TaTiIr2Rh2Zn2 (P-4m2, no. 115), 1/1 SL by SCAN (remark: doubtful: the average over energy may be far from the value at the Fermi level itself, and can even change the other way) → average DOS within approximately ±0.4 eV of the Fermi level 0.283 states/eV per atom
Mg2LaSmCu4 (P-6m2, no. 187), 1/1 SL by HISS → average DOS within approximately ±0.4 eV of the Fermi level 0.505 states/eV per atom, spin polarisation near the Fermi level 12.78 %, largest local spin magnetic moment μ_spin 5.790 μB
Ag2B (P6_3/mmc, no. 194) by HSE06 → average DOS within approximately ±0.4 eV of the Fermi level 0.281 states/eV per atom
CeSeBr (P4/nmm, no. 129) by r2SCAN → average DOS within approximately ±0.4 eV of the Fermi level 0.976 states/eV per atom, spin polarisation near the Fermi level 99.92 %, largest local spin magnetic moment μ_spin 0.993 μB